α-cristobalite SiO$_{2}$(101) slab with single (Q3) silanols at a coverage of 4.9 nm⁻², adsorbed product of the step O-Hf(MeCp)2(OMe)* + H2S → O-Hf(MeCp)2(SH)* + MeOH (earlier: Hf(MeCp)2Me(OMe) binds at O-H and loses Me as CH4), coverage = 0.61/nm2
functional: r2SCAN on r2SCAN+rVV10 geometries
remark: the product may have lower forms
adsorbate-induced VL shift vs. the surface before adsorption: -0.73 eV